[r²SCAN] near-interface N_O in an a-SiO2/a-InGaZnO4 stack, 1.3 Å into the a-InGaZnO4 from interface 1 (remark: one site in one model; a metastable level in HSE06; the glass itself may hold the carrier; the same calculation in HSE06 missed its lab check): transition level above valence band of amorphous InGaZnO4 (+1/0) = 0.33 eV
[HSE06] near-interface N_O in an a-Al2O3/a-InGaZnO4 stack, a-Al2O3 side, 1.4 Å from interface 2, site with 3 Al nearest neighbors (remark: one site in one model; this method missed its lab check): transition level above valence band of amorphous InGaZnO4 (0/-1) = 2.17 eV, transition level below conduction band of amorphous InGaZnO4 (0/-1) = 0.45 eV, transition level above valence band of amorphous Al2O3 (0/-1) = 1.99 eV, transition level below conduction band of amorphous Al2O3 (0/-1) = 3.45 eV